Computed values

With r2SCAN + Landauer transport, we obtain for C at the Σ3 (112)[1-10] twin (coherent, symmetric tilt) in bcc Mo (interstitial dopant, areal concentration 1.37×10¹⁸ m⁻²) (remark: this method missed its lab check on pure metals' clean boundaries; may not be converged) a ΔRA relative to the clean boundary of 0.046 fΩ m², a resistance–area product (RA) of 0.699 fΩ m², a mean electron reflectivity of 45.6 % and a G/A (Landauer) of 0.6525 ×10¹⁵ S/m².
With BEEF-vdW on rescaled rev-vdW-DF2 geometries, we obtain for O in place of one Si atom in the top plane of the Ni/Si-terminated NiSi(111) surface (axes b < a < c, O relaxes off the site) (remark: the same calculation in rev-vdW-DF2 missed its lab check on pure metals) a substitution energy of O for Si (O referenced to gas-phase H₂O minus H₂, Si to solid Si) of 0.23 eV.
With r2SCAN meta-GGA, we obtain for a Ga atom (bonded to 4 O at 1.82 to 1.86 Å) in amorphous mixed oxide of indium, gallium and zinc in the atomic proportions 1:1:4 (undefected host, quenched structure no. 3) (remark: such values missed their lab check; a learned potential made the glass) a quadrupole interaction constant C_Q of the ⁷¹Ga nucleus of 6.4 MHz and an asymmetry ηQ of the quadrupole coupling tensor of 0.60.
Calculations on BaCu (space group P63/mmc) (r2SCAN structure) with r2SCAN + Boltzmann transport with a constant mean free path (remark: this method missed its lab check; without dispersion, so weakly bound layers or chains may lie too far apart; a component's sign depends on the scattering that is assumed; the bands' parts of the mean Hall coefficient nearly cancel, so unequal scattering could change even its sign) yield an ordinary Hall coefficient for B ∥ a and ωcτ ≪ 1 at 295 K (RH < 0 for electrons) of -4.53 ×10⁻¹⁰ m³/C, an ordinary weak-field Hall coefficient at 295 K with the field along the c axis (negative for electron-like carriers) of -2.80 ×10⁻¹⁰ m³/C and a direction-averaged ordinary low-field Hall coefficient RH at 295 K (negative for electrons) of -3.95 ×10⁻¹⁰ m³/C.
Calculations on adsorbed CF₃C(O)₂CHC(O)CFO on Cu(111) with r2SCAN+rVV10//rev-vdW-DF2 (remark: the same calculation in rev-vdW-DF2 missed its lab check) yield a formation energy w.r.t. H₂O(g) + CH₄(g) + HF(g) + H₂(g) of 10.07 eV.
With rev-vdW-DF2, we obtain for Si-terminated PtSi(011) with subsurface interstitial C (axes b < a < c, 1.3 C atoms/nm², most stable site 2.37 to 4.73 Å deep) a frozen-host frequency of the lowest-lying of the three vibrational modes of the carbon atom of 562 cm⁻¹, a C vib. freq. (fixed host, 2nd highest of 3 modes) of 722 cm⁻¹ and a highest of the three C normal-mode frequencies in a rigid host of 729 cm⁻¹.
With ωB97M-V//ωB97X-D3(BJ), we obtain for gaseous Si(OH)2(OMe) (name: dihydroxo(methoxo)silicon) a cation energy change on optimisation from the neutral molecule's geometry of -1.56 eV and a ΔE for anion relaxation from the neutral equilibrium structure of -0.77 eV.
Calculations on the aqueous cleavage of the Ge-H bond of Ge(SiH3)2F-H (a cluster model of SiGe) by HF (3 further explicit waters, etchant at 1 mol/L, an alternative to the lowest path found, direct path with no adduct) with LC-ωPBE-D3(BJ)/SMD//B3LYP-D4 (remark: this method missed its lab check; ωB97M-V's barriers for Ge and SiGe are far above those from measured etch rates) yield a free energy of activation ΔG_act (25 °C, max. rise from reactants or any prior minimum) of 127.8 kJ mol⁻¹.